Task: estimate the DD-PBE0 result for interstitial H in amorphous InGaZnO4 of low density (5.24 g/cm³) (mean over sites) (remark: a learned potential made the glass; not checked against measurements; leaves out levels buried in the valence band, so may be too shallow; some of its traps are shallow in r2SCAN, and may ionise in a larger cell).
Answer: filled Kohn-Sham defect level relative to the conduction band minimum (charge -1, as a hydroxyl beside two trapped electrons) -2.24 eV

Q: What does HISS give for V_O defect in amorphous Ga-Zn oxide, Ga/Zn = 1/1 (mean of the values at the individual sites) (remark: a learned potential made the glass; leaves out levels buried in the valence band, so may be too shallow)?
A: The occupied Kohn-Sham defect level with respect to the conduction band edge, charge 0 is -2.79 eV.